Calculated properties

1. abstraction reaction CoH(PF3)4 + H → Co(PF3)4 + H2 in the gas phase: PBE0-D3(BJ)//ωB97X-D3(BJ) (remark: the same calculation in ωB97M-V missed its lab check on activation energies; part of the path wasn't followed, so the barrier may be higher) H(TS) − H(separated reactants) at 298 K on the doublet (S = 1/2) surface -70.1 kJ/mol
2. osmium in No. 194, freestanding 0.65 nm (0001) film, 3 atomic planes, ordered array of 7.7 N adatoms per nm² on the upper surface: RPBE on rescaled r2SCAN geometries (remark: this method missed its lab check on elements' work functions) mean work function φ (upper and lower surfaces) 5.50 eV
3. alpha-alumina, complex of a substitutional C impurity at the Al site and a substitutional La impurity at the Al site, charge +2, spin 1/2, about C1 symmetry, nucleus: La with 11 O at 2.14 to 3.05 Å, part of the defect, 2.14 Å from the atom with the most spin: PBEsol on HSE06 geometries (remark: the isotropic part lacks core polarization) isotropic hyperfine constant a_iso of ¹³⁹La 22.2 MHz, anisotropic ¹³⁹La hyperfine coupling constant b (A∥ = a + 2b) 82.4 MHz
4. NH2/H-terminated GaN(10-10) (one NH2 on each surface Ga, one H on each surface N), band of the Ga-N stretch of NH2 bonded to Ga and Hf (mixed with the Ga-N stretch of NH bonded to Ga and Hf; Hf-N stretch of NH bonded to Ga and Hf; one mode per cell) at the reacting site after the step N-H* + HfCl4 → N-HfCl3* + HCl, simulation cell of 1.0 nm²: r2SCAN+rVV10 (remark: the product may have lower forms) avg. bond length (stretching bonds) 1.971 Å, longitudinal Cartesian force constant between the bonded atoms 7.7 eV/Å², contribution of the assigned motion to the band 37 %
5. free-standing (101) slab of polar orthorhombic (Pca21) ZrO2 with 8 cation layers, c-axis polarization, 1 × (+O²⁻ at the positive face, −O²⁻ at the negative face) per 37 Å²: HSE06 on r2SCAN+rVV10 geometries (remark: not checked against measurements; includes the effect of the field from its faces' net charge; the bare film is only metastable) formation energy per surface charge pair, referenced to the bare film (negative values are favorable) -0.356 eV
6. Ge4SeS3 in No. 2, substitutional Sn impurity at the S site, ordered alloy, Wyckoff position 2i, coordinated by 3 Ge at an average distance of 2.43 Å: DD-RSH-CAM (remark: a charge may not be stable) (0/−) acceptor level above the valence band 0.90 eV, (0/−) acceptor level below the conduction band 0.67 eV, (−/2−) double acceptor level above the valence band 0.93 eV, (−/2−) double acceptor level below the conduction band 0.64 eV
7. fluorinated monoclinic HfO2(-111), with 18.3 F per nm², recoil ejection of O from the surface, kick 50° from the outward normal at a random open azimuth to the O atom, which has 3 O-Hf bonds to the surface and lies 1.84 Å below the highest atom, 1.31 nm² cell at 0 K: PBEsol on r2SCAN geometries (remark: not checked against measurements) unrelaxed binding energy of O (cost of removal as a neutral atom, all atoms fixed) 10.17 eV
8. Mg-doped zinc-blende ZnS (50% of cations replaced), stress-free, Zn24Mg24S48 SQS supercell, one configuration: r2SCAN+rVV10 (remark: not checked against measurements) cell parameter a 5.508 Å